First-principles data

alpha-quartz O2Si (P3221)
functional: PBEsol+D3
ΔE relative to P41212: -20.32 meV atom⁻¹